Calculated properties

r²SCAN+rVV10 run on (0001) surface of β-Si3N4 terminated by Cl (6.0 nm⁻²) and NH (6.0 nm⁻²), etch step (*N)SiCl3 + HF(g) → *NH + SiCl3F(g) (HF breaking the last Si-N back bond; once the site has reacted with 2 HCl), 1.50 nm² slab model (remark: includes the strain of a crowded layer) finished: newly formed N–H bond distance in the product state = 1.01 Å